DFT results

Compound; Symmetry; Case; Functional; ²⁵Mg NQCC [MHz]; Spin density integrated over the atom's Voronoi cell [electrons]
MgO; Fm-3m; B on Mg's site next to a vacancy of O, charge +2, spin 1/2, about Cs symmetry, nucleus: Mg with 5 O at 2.03 to 2.21 Å, 3.05 Å from the atom with the most spin, mean of 2 alike; DD-PBE0 on HSE06 geometries; -6.55; 0.148